DFT results

Formula; Symmetry; Case; Method; Remark; Result
Ag4CuIn; F-43m; -; hybrid DFT (HSE06); -; average DOS within approximately ±0.2 eV of the Fermi level 0.324 states/eV per atom
Nb2W3; R-3m; -; hybrid DFT (HSE06); -; average DOS within approximately ±0.2 eV of the Fermi level 0.416 states/eV per atom
γ''-NbNi3; I4/mmm; (001) biaxial strain, ε = +0.75%; DFT (PBEsol); -; "average DOS within approximately ±0.2 eV of the Fermi level 0.424 states/eV per atom; mean carrier speed at the Fermi energy 3.993 10⁵ m/s; strain energy 1.228 meV atom⁻¹; mean biaxial stress (tension positive) 2.438 GPa"
TaNbWMo; F-43m; +2.25% uniaxial strain along [001]; DFT (PBEsol); -; "average DOS within approximately ±0.2 eV of the Fermi level 0.614 states/eV per atom; mean carrier speed at the Fermi energy 7.675 10⁵ m/s; strain energy 6.146 meV atom⁻¹; σ (uniaxial, tension positive) 5.765 GPa"
Mo8Cr; I4/mmm; (001) biaxial strain, ε = +1%; HSE12s; -; average DOS within approximately ±0.2 eV of the Fermi level 0.455 states/eV per atom
Hf5Ir; Cmmm; at 4 GPa; SCAN; -; average DOS within approximately ±0.2 eV of the Fermi level 1.154 states/eV per atom
TiHf2TaSi4; Pmmm; -0.75% uniaxial strain along [100]; optB88-vdW; -; average DOS within approximately ±0.2 eV of the Fermi level 0.515 states/eV per atom
LaPtGaN; P4/nmm; under uniaxial strain of +2.4% in the [100] direction, other dimensions fixed; WC; -; average DOS within approximately ±0.2 eV of the Fermi level 0.339 states/eV per atom
LaGe3; P63/mmc; -; PBEsol+SOC; doubtful; average DOS within approximately ±0.2 eV of the Fermi level 0.370 states/eV per atom
Zr2BAs; Cmcm; -; DFT (LDA); -; average DOS within approximately ±0.2 eV of the Fermi level 0.397 states/eV per atom
Ir8Ni; I4/mmm; -; WC; -; average DOS within approximately ±0.2 eV of the Fermi level 1.109 states/eV per atom
Cu3HgZn; C2/c; -; r2SCAN+SOC; -; average DOS within approximately ±0.2 eV of the Fermi level 0.257 states/eV per atom
Ta5Mo; Cmmm; at 4 GPa; DFT (r2SCAN); -; average DOS within approximately ±0.2 eV of the Fermi level 1.057 states/eV per atom
In2Ga2NSb3; R-3m; -; DFT (LDA); doubtful; average DOS within approximately ±0.2 eV of the Fermi level 0.412 states/eV per atom
Sc2TiNbGe2; P-4m2; (001) biaxial strain, ε = -1.5%; DFT (PBEsol); -; "average DOS within approximately ±0.2 eV of the Fermi level 0.934 states/eV per atom; strain energy 6.022 meV atom⁻¹; mean biaxial stress (tension positive) -3.380 GPa"
MoIr2Co; Ama2; -; DFT (PBEsol); -; "average DOS within approximately ±0.2 eV of the Fermi level 0.780 states/eV per atom; maximum atom-resolved spin moment 0.000 μB"
MgInSnBi; P4mm; -; DFT (r2SCAN); -; "average DOS within approximately ±0.2 eV of the Fermi level 0.380 states/eV per atom; mean carrier speed at the Fermi energy 9.676 10⁵ m/s"
PtCo3Al4; Im-3m; -; HISS; -; "average DOS within approximately ±0.2 eV of the Fermi level 0.176 states/eV per atom; DOS spin polarization near EF 13.18 %; maximum atom-resolved spin moment 1.460 μB"
La2Ir3CuGa4; P-4m2; -; DFT (PBEsol); -; average DOS within approximately ±0.2 eV of the Fermi level 0.709 states/eV per atom
SrYFe2O5; P4/mmm; -; DFT (PBEsol); -; "average DOS within approximately ±0.2 eV of the Fermi level 0.417 states/eV per atom; DOS spin polarization near EF -36.40 %; GH 76.67 GPa; modulus of elasticity (Hill average) 193.1 GPa; elastic stiffness constant C11 289.1 GPa; elastic stiffness constant C12 134.6 GPa"
tetragonal SrCuO2; -; at 8 GPa; hybrid DFT (HSE06); -; average DOS within approximately ±0.2 eV of the Fermi level 0.136 states/eV per atom
FePd3Ni4; I4/mmm; -; DFT (r2SCAN); -; "average DOS within approximately ±0.2 eV of the Fermi level 0.732 states/eV per atom; DOS spin polarization near EF -62.14 %; GH 84.41 GPa; modulus of elasticity (Hill average) 221.5 GPa; elastic stiffness constant C11 273.7 GPa; elastic stiffness constant C12 155.4 GPa"
V5Mo3; P4/mmm; -; OFR2; -; average DOS within approximately ±0.2 eV of the Fermi level 1.061 states/eV per atom
Nb8Au; I4/mmm; -; hybrid DFT (HSE06); -; average DOS within approximately ±0.2 eV of the Fermi level 0.717 states/eV per atom
P2S2Se; Immm; -; DFT (LDA); -; average DOS within approximately ±0.2 eV of the Fermi level 0.271 states/eV per atom
W2Nb2C3; C2/m; lattice parameters set to Ta2Nb2C3 values; DFT (r2SCAN); -; average DOS within approximately ±0.2 eV of the Fermi level 0.405 states/eV per atom
MnPtCu2; P4/mmm; -; PBEsol+SOC; -; "average DOS within approximately ±0.2 eV of the Fermi level 0.364 states/eV per atom; maximum atom-resolved spin moment 3.790 μB; highest atom-resolved orbital moment mL in absolute value 0.041 μB"
ZrTaSTe3; P3m1; (0001) biaxial strain, ε = -3%; r2SCAN+rVV10; -; average DOS within approximately ±0.2 eV of the Fermi level 0.585 states/eV per atom
PtSeTe; C2/m; -; rVV10; -; "average DOS within approximately ±0.2 eV of the Fermi level 0.386 states/eV per atom; GH 27.57 GPa; modulus of elasticity (Hill average) 70.22 GPa; VRH Poisson's ratio 0.273; polycrystalline P-wave velocity 3.124 km s⁻¹; aggregate shear-wave velocity VS 1.745 km s⁻¹"
Sc6PtSe2; P-62m; lattice parameters set to Sc6PtTe2 values; hybrid DFT (HSE06); -; average DOS within approximately ±0.2 eV of the Fermi level 0.841 states/eV per atom
Mg3La3Pt2Pd; P-62m; +1% biaxial strain in the (0001) plane; SCAN; -; average DOS within approximately ±0.2 eV of the Fermi level 0.737 states/eV per atom
AgPd4Sn; F-43m; lattice parameters set to AgCu4Sn values; DFT (PBEsol); -; "average DOS within approximately ±0.2 eV of the Fermi level 0.518 states/eV per atom; GH 74.91 GPa; modulus of elasticity (Hill average) 209.9 GPa; elastic stiffness constant C11 426.7 GPa; elastic stiffness constant C12 315.7 GPa; elastic stiffness constant C44 91.55 GPa"